crystal, space group, functional, result, experimental value
Tl4Ru2OCl10, I4/mmm, r2SCAN+rVV10 shifted to the HSE06 gap, refractive index at 589 nm (across c) 2.21; refractive index at 589 nm (along c) 2.97, -
monoclinic C17H19ClN2S, #7, r2SCAN+rVV10 shifted to the HSE06 gap, refractive index at 589 nm (along b) 1.72; refractive index at 589 nm (at 3° from a) 1.80; refractive index at 589 nm (nearly perpendicular to the ab plane) 1.89, -
triclinic NaH2As3O9, #2, r2SCAN shifted to the HSE06 gap, refractive index at 589 nm (at 14° from c) 1.70; refractive index at 589 nm (at 58° from b) 1.72; refractive index at 589 nm (at 29° from a) 1.73, -
rhombohedral KYPo2, #166, r2SCAN shifted to the HSE06 gap + SOC, refractive index at 589 nm (across c) 4.11; refractive index at 589 nm (along c) 3.29, -
monoclinic RbPuCl5, #15, r2SCAN+rVV10 shifted to the HSE06 gap, refractive index at 589 nm (at 30° from a) 1.81; refractive index at 589 nm (at 55° from c) 1.87; refractive index at 589 nm (along b) 1.91, -
PbCuScSe2S, Cmcm, r2SCAN shifted to the HSE06 gap, refractive index at 589 nm (along a) 3.70; refractive index at 589 nm (along b) 3.59; refractive index at 589 nm (along c) 3.75, -
orthorhombic Ca2TiO4, #62, r2SCAN shifted to the HSE06 gap, refractive index at 589 nm (along a) 1.82; refractive index at 589 nm (along b) 1.85; refractive index at 589 nm (along c) 1.88, -
Cs2HfSeS2, Cmcm, r2SCAN+rVV10 shifted to the HSE06 gap, refractive index at 589 nm (along a) 2.15; refractive index at 589 nm (along b) 2.22; refractive index at 589 nm (along c) 2.35, -
K2MgNiF6, P4/mmm, r2SCAN+U shifted to the HSE06 gap, refractive index at 589 nm (across c) 1.47; refractive index at 589 nm (along c) 1.46, -
tetragonal SrBi2Ta2O9, #139, r2SCAN shifted to the HSE06 gap, refractive index at 589 nm (across c) 2.33; refractive index at 589 nm (along c) 2.27, "SrBi2Ta2O9 (Cmc21): refractive index = 2.25 (film, at 1064 nm)"
BiNi2InO6, R3, r2SCAN+U shifted to the HSE06 gap, refractive index at 589 nm (across c) 2.59; refractive index at 589 nm (along c) 2.50, -
monoclinic C10H10B2N4, #11, r2SCAN+rVV10 shifted to the HSE06 gap, refractive index at 589 nm (nearly perpendicular to the bc plane) 1.65; refractive index at 589 nm (at 7° from c) 1.77; refractive index at 589 nm (along b) 2.05, -